First-principles data

According to PBEsol (partly with r2SCAN force constants) + T-matrix and Boltzmann transport, Pb on Al's site in wurtzite AlN (P63mc) (charge +1, no free-carrier scattering, 1e20 defects/cm³) (remark: the same calculation in r2SCAN missed its lab check on dopants that give free carriers; from a small supercell, whose images affect the defect strongly) has an average phonon-defect scattering rate at 2 THz due to the mass difference only of 14 ns⁻¹, an average phonon-defect scattering rate at 3 THz due to the mass difference only of 370 ns⁻¹, an average phonon-defect scattering rate at 4 THz due to the mass difference only of 330 ns⁻¹, an average phonon-defect scattering rate at 6 THz due to the mass difference only of 68 ns⁻¹, an average phonon-defect scattering rate at 8 THz due to the mass difference only of 65 ns⁻¹ and an average phonon-defect scattering rate at 12 THz due to the mass difference only of 74 ns⁻¹.

According to r2SCAN + T-matrix and Boltzmann transport, B on P's site in zinc-blende GaP (F-43m) (charge -2, no free-carrier scattering, 1e20 defects/cm³) (remark: this method missed its lab check on dopants that give free carriers) has an average phonon-defect scattering rate at 0.5 THz due to the mass difference only of 0.00075 ns⁻¹, an average phonon-defect scattering rate at 1 THz due to the mass difference only of 0.013 ns⁻¹, an average phonon-defect scattering rate at 1.5 THz due to the mass difference only of 0.069 ns⁻¹, an average phonon-defect scattering rate at 2 THz due to the mass difference only of 0.26 ns⁻¹ and an average phonon-defect scattering rate at 3 THz due to the mass difference only of 2.4 ns⁻¹.

At the PBEsol (partly with r2SCAN force constants) + T-matrix and Boltzmann transport level, Ag incorporated on the Si sublattice in 4H-SiC (P6$_3$mc, #186) (4H polytype, 1×10²⁰ cm⁻³ neutral defects on hexagonal Si sites, 3 unpaired electrons each) (remark: the same calculation in r2SCAN missed its lab check; leaves out scattering by the defect's spin or reorientation; from a small supercell, whose images affect the defect strongly) shows an average phonon-defect scattering rate at 2 THz due to the mass difference only of 0.85 ns⁻¹, an average phonon-defect scattering rate at 3 THz due to the mass difference only of 6.6 ns⁻¹, an average phonon-defect scattering rate at 4 THz due to the mass difference only of 45 ns⁻¹, an average phonon-defect scattering rate at 6 THz due to the mass difference only of 290 ns⁻¹, an average phonon-defect scattering rate at 8 THz due to the mass difference only of 73 ns⁻¹ and an average phonon-defect scattering rate at 12 THz due to the mass difference only of 61 ns⁻¹.

At the HSE06 (partly with r2SCAN force constants) + T-matrix and Boltzmann transport level, Be incorporated on the Si sublattice in zinc-blende GeSi (ordered model, q = -2, n$_{def}$ = 1×10²⁰ cm⁻³, without phonon-carrier scattering) (remark: the same calculation in r2SCAN missed its lab check on dopants that give free carriers; the change in the bonds probably reaches beyond the atoms calculated; the real, disordered material conducts heat much less well) shows an average phonon-defect scattering rate at 0.5 THz due to the mass difference only of 0.00064 ns⁻¹, an average phonon-defect scattering rate at 1 THz due to the mass difference only of 0.011 ns⁻¹, an average phonon-defect scattering rate at 1.5 THz due to the mass difference only of 0.057 ns⁻¹, an average phonon-defect scattering rate at 2 THz due to the mass difference only of 0.21 ns⁻¹, an average phonon-defect scattering rate at 3 THz due to the mass difference only of 2.4 ns⁻¹ and an average phonon-defect scattering rate at 4 THz due to the mass difference only of 4.2 ns⁻¹.

At the r2SCAN + T-matrix and Boltzmann transport level, a substitutional O atom in C (Fd$\bar{3}$m, #227) (charge state -1, 1 unpaired electron, free-carrier scattering neglected, defect concentration 1 × 10²⁰ cm⁻³) (remark: this method missed its lab check on dopants that give free carriers; leaves out scattering by the defect's spin or reorientation; rough, as its spin state depends on the k-points) shows an average phonon-defect scattering rate at 4 THz due to the mass difference only of 0.0048 ns⁻¹, an average phonon-defect scattering rate at 6 THz due to the mass difference only of 0.026 ns⁻¹, an average phonon-defect scattering rate at 8 THz due to the mass difference only of 0.091 ns⁻¹, an average phonon-defect scattering rate at 12 THz due to the mass difference only of 0.64 ns⁻¹, an average phonon-defect scattering rate at 16 THz due to the mass difference only of 4.0 ns⁻¹ and an average phonon-defect scattering rate at 24 THz due to the mass difference only of 10 ns⁻¹.

According to HSE06 (partly with r2SCAN force constants) + T-matrix and Boltzmann transport, Br incorporated on the O sublattice in sapphire (Al$_2$O$_3$) (defects of charge +1 at 1 × 10²⁰ cm⁻³, no scattering by free electrons or holes) (remark: the same calculation in r2SCAN missed its lab check on dopants that give free carriers) has an average phonon-defect scattering rate at 2 THz due to the mass difference only of 0.49 ns⁻¹, an average phonon-defect scattering rate at 3 THz due to the mass difference only of 3.4 ns⁻¹, an average phonon-defect scattering rate at 4 THz due to the mass difference only of 20 ns⁻¹, an average phonon-defect scattering rate at 6 THz due to the mass difference only of 140 ns⁻¹, an average phonon-defect scattering rate at 8 THz due to the mass difference only of 68 ns⁻¹ and an average phonon-defect scattering rate at 12 THz due to the mass difference only of 30 ns⁻¹.

According to PBEsol (partly with r2SCAN force constants) + T-matrix and Boltzmann transport, S incorporated on the O sublattice in bixbyite In$_2$O$_3$ (uncharged defects, concentration 1×10^20 cm^-3) (remark: the same calculation in r2SCAN missed its lab check) has an average phonon-defect scattering rate at 0.5 THz due to the mass difference only of 0.00033 ns⁻¹, an average phonon-defect scattering rate at 1 THz due to the mass difference only of 0.0051 ns⁻¹, an average phonon-defect scattering rate at 1.5 THz due to the mass difference only of 0.026 ns⁻¹, an average phonon-defect scattering rate at 2 THz due to the mass difference only of 0.084 ns⁻¹, an average phonon-defect scattering rate at 3 THz due to the mass difference only of 0.28 ns⁻¹ and an average phonon-defect scattering rate at 4 THz due to the mass difference only of 0.38 ns⁻¹.

According to HSE06 (partly with r2SCAN force constants) + T-matrix and Boltzmann transport, F on As's site in zinc-blende GaAs (F-43m) (charge +2, F relaxed off the site, no free-carrier scattering, 1e20 defects/cm³) (remark: the same calculation in r2SCAN missed its lab check on dopants that give free carriers) has an average phonon-defect scattering rate at 0.5 THz due to the mass difference only of 0.0065 ns⁻¹, an average phonon-defect scattering rate at 1 THz due to the mass difference only of 0.11 ns⁻¹, an average phonon-defect scattering rate at 1.5 THz due to the mass difference only of 0.64 ns⁻¹, an average phonon-defect scattering rate at 2 THz due to the mass difference only of 3.3 ns⁻¹, an average phonon-defect scattering rate at 3 THz due to the mass difference only of 18 ns⁻¹ and an average phonon-defect scattering rate at 4 THz due to the mass difference only of 5.8 ns⁻¹.

According to r2SCAN + T-matrix and Boltzmann transport, Au incorporated on the Ga sublattice in β-Ga$_2$O$_3$ (octahedral Ga site, +2 charge state, free-carrier scattering neglected, defect concentration 1×10²⁰ cm⁻³) (remark: this method missed its lab check on dopants that give free carriers; the longest shear waves are probably too slow) has an average phonon-defect scattering rate at 1 THz due to the mass difference only of 0.32 ns⁻¹.

According to HSE06 (partly with r2SCAN force constants) + T-matrix and Boltzmann transport, Be incorporated on the In sublattice in ZnInGaO$_4$ (R3m, #160) (ordered structure, charge state -1, off-center Be, free-carrier scattering neglected, defect concentration 1 × 10²⁰ cm⁻³) (remark: the same calculation in r2SCAN missed its lab check on dopants that give free carriers; the real, disordered material conducts heat much less well) has an average phonon-defect scattering rate at 0.5 THz due to the mass difference only of 0.012 ns⁻¹, an average phonon-defect scattering rate at 1 THz due to the mass difference only of 0.17 ns⁻¹, an average phonon-defect scattering rate at 1.5 THz due to the mass difference only of 0.84 ns⁻¹, an average phonon-defect scattering rate at 2 THz due to the mass difference only of 1.9 ns⁻¹, an average phonon-defect scattering rate at 3 THz due to the mass difference only of 12 ns⁻¹ and an average phonon-defect scattering rate at 4 THz due to the mass difference only of 30 ns⁻¹.

At the HSE06 (partly with r2SCAN force constants) + T-matrix and Boltzmann transport level, Ru on Si's site in diamond cubic Si (Fd-3m) (neutral, 1e20 defects/cm³) (remark: the same calculation in r2SCAN missed its lab check; from a small supercell, whose images affect the defect strongly) shows an average phonon-defect scattering rate at 1 THz due to the mass difference only of 0.20 ns⁻¹, an average phonon-defect scattering rate at 1.5 THz due to the mass difference only of 1.3 ns⁻¹, an average phonon-defect scattering rate at 2 THz due to the mass difference only of 6.4 ns⁻¹, an average phonon-defect scattering rate at 3 THz due to the mass difference only of 190 ns⁻¹, an average phonon-defect scattering rate at 4 THz due to the mass difference only of 93 ns⁻¹ and an average phonon-defect scattering rate at 6 THz due to the mass difference only of 54 ns⁻¹.

At the PBEsol (partly with r2SCAN force constants) + T-matrix and Boltzmann transport level, In incorporated on the Ga sublattice in zinc-blende GaSb (uncharged defects, concentration 1×10^20 cm^-3) (remark: the same calculation in r2SCAN missed its lab check; the host's gap nearly or wholly closes in this functional) shows an average phonon-defect scattering rate at 0.5 THz due to the mass difference only of 0.010 ns⁻¹, an average phonon-defect scattering rate at 1 THz due to the mass difference only of 0.37 ns⁻¹, an average phonon-defect scattering rate at 1.5 THz due to the mass difference only of 7.7 ns⁻¹, an average phonon-defect scattering rate at 2 THz due to the mass difference only of 4.9 ns⁻¹ and an average phonon-defect scattering rate at 3 THz due to the mass difference only of 0.99 ns⁻¹.

According to r2SCAN + T-matrix and Boltzmann transport, H incorporated on the N sublattice in α-GaN (q = 0, H displaced into an interstitial–vacancy-like geometry, n$_{def}$ = 1 × 10²⁰ cm⁻³) (remark: this method missed its lab check) has an average phonon-defect scattering rate at 1 THz due to the mass difference only of 0.0015 ns⁻¹, an average phonon-defect scattering rate at 1.5 THz due to the mass difference only of 0.0074 ns⁻¹, an average phonon-defect scattering rate at 2 THz due to the mass difference only of 0.022 ns⁻¹, an average phonon-defect scattering rate at 3 THz due to the mass difference only of 0.10 ns⁻¹, an average phonon-defect scattering rate at 4 THz due to the mass difference only of 0.37 ns⁻¹ and an average phonon-defect scattering rate at 6 THz due to the mass difference only of 0.71 ns⁻¹.

At the r2SCAN + T-matrix and Boltzmann transport level, N on O's site in MgO (Fm-3m) (neutral, 1 unpaired electron, 1e20 defects/cm³) (remark: this method missed its lab check; leaves out scattering by the defect's spin or reorientation; the change in the bonds probably reaches beyond the atoms calculated) shows an average phonon-defect scattering rate at 2 THz due to the mass difference only of 0.00055 ns⁻¹, an average phonon-defect scattering rate at 3 THz due to the mass difference only of 0.0026 ns⁻¹, an average phonon-defect scattering rate at 4 THz due to the mass difference only of 0.0078 ns⁻¹, an average phonon-defect scattering rate at 6 THz due to the mass difference only of 0.033 ns⁻¹, an average phonon-defect scattering rate at 8 THz due to the mass difference only of 0.050 ns⁻¹ and an average phonon-defect scattering rate at 12 THz due to the mass difference only of 3.4 ns⁻¹.